Calculated properties

When CoRh3Cu4Al8 (Imm2) (+1.5% biaxial strain in the (001) plane, other dimensions held) is calculated with r²SCAN, the D(E) averaged from about 0.4 eV below to about 0.4 eV above EF is 0.131 states/eV per atom and the average in-plane stress (σxx + σyy)/2 (tensile > 0) is 5.908 GPa. When Ge₄SPoTe₂ (Fmm2) (+0.8% biaxial strain in the (001) plane) is calculated with r²SCAN, the theoretical E_gap is 0.33 eV. When CaMgW4O10 (Amm2) is calculated with r²SCAN, the volume per atom is 12.5 Å^3/atom. When Ni4Ga3Ge (R3) is calculated with GGA-PBEsol, the theoretical E_gap is 0.00 eV. We ran GGA-PBEsol on Ba₂IrPtIn₄ (Amm2) (+2% uniaxial strain along [010]) and found that its volume per atom is 25.5 Å^3/atom. When Fr₂SnH₆ (P3̄m1) is calculated with SCAN, the ΔHf is -0.06 eV/atom. We ran optPBE-vdW on ScAuIn (P-62m) and found that its D(E) averaged from about 0.2 eV below to about 0.2 eV above EF is 0.365 states/eV per atom. When PbZnSSe (P2/m) is calculated with r²SCAN, the mass density is 6.865 g/cm³, the average nearest-neighbor distance ⟨dNN⟩ is 2.816 Å, the a is 6.965 Å, the b-axis length is 4.049 Å, the unit-cell parameter c is 6.970 Å and the lattice parameter β (conventional cell) is 109.2 °. When Hg₃ZnSe₃Te (Pm) is calculated with Stillinger-Weber (force field) (remark: without LO-TO splitting), the maximum zone-center phonon frequency (no LO-TO splitting) is 296 cm-1. When SrGa₂P₂ (P6₃/mmc) is calculated with HSE, the theoretical direct gap Eg,dir is 1.163 eV and the median energy of optical excitations is 4.357 eV. We ran r²SCAN on TiNb₃CN₃ (R3m) (-1.5% biaxial strain in the (10-10) plane) and found that its theoretical E_gap is 0.00 eV. When In₂AlGaP₂As₂ (Cmm2) is calculated with B3LYP (remark: doubtful: it includes the strain energy of another functional's geometry), the E − E(P2 ordering) is 0.807 meV atom⁻¹. We ran WC on TlHgF₃ (Pm3̄m) (remark: doubtful) and found that its directional harmonic mean hole mass ⟨1/mh*⟩⁻¹ is 0.841 m_0. When Ga₃AlBSb₅ (R3m) (+2% biaxial strain in the (0001) plane) is calculated with r²SCAN, the D(E) averaged from about 0.2 eV below to about 0.2 eV above EF is 0.044 states/eV per atom, the elastic strain energy is 8.389 meV atom⁻¹ and the average in-plane stress (σxx + σyy)/2 (tensile > 0) is 2.403 GPa. When TaMoCo₃Ni₃ (Amm2) is calculated with EAM (force field) (remark: without LO-TO splitting), the maximum zone-center phonon frequency (no LO-TO splitting) is 297 cm-1. When MgCu₅S₅Se (P3m1) (-0.75% biaxial strain in the (0001) plane) is calculated with GGA-PBEsol, the D(E) averaged from about 0.4 eV below to about 0.4 eV above EF is 0.650 states/eV per atom, the elastic strain energy is 0.707 meV atom⁻¹ and the average in-plane stress (σxx + σyy)/2 (tensile > 0) is -0.844 GPa. We ran r²SCAN on HgIn2PbI3Cl (P1) (P1 order with 40% unlike pairs) and found that its directional harmonic mean hole mass ⟨1/mh*⟩⁻¹ is 0.567 m_0 and its relative energy taking the Cm atomic ordering with 42% unlike-species pairs as zero is 6.474 meV atom⁻¹. When Ge₆HfSe₈ (R3̄) is calculated with HSE, the theoretical E_gap is 1.64 eV. We ran MACE-MPA-0 (machine-learned potential) on U₃RuRh₂Sn₃ (P6̄) (+1.5% biaxial strain in the (0001) plane) and found that its volume per atom is 21.1 Å^3/atom. When Al₄InP₂Sb₃ (Imm2) (-0.75% uniaxial strain along [001]) is calculated with r2SCAN+rVV10, the electron effective mass m* is 0.39 m_0. We ran HSE06@PBE on Ta2MoO8 (Cmm2) (at 10 GPa) and found that its theoretical direct gap Eg,dir is 3.358 eV. We ran B3LYP on Cs₂ReF₆ (P3̄m1) (+1.5% biaxial strain in the (0001) plane) and found that its theoretical E_gap is 4.27 eV. When GeHf4C4Sn (I-4) is calculated with r²SCAN, the mass density is 8.951 g/cm³, the average nearest-neighbor distance ⟨dNN⟩ is 2.202 Å, the a is 8.233 Å, the unit-cell parameter c is 5.219 Å and the ⟨d⟩ from the Hf site to its 3 NNs is 2.168 Å. We ran HSE on MgAl (C2/m) (remark: doubtful: it includes the strain energy of another functional's geometry) and found that its ΔHf is 0.01 eV/atom.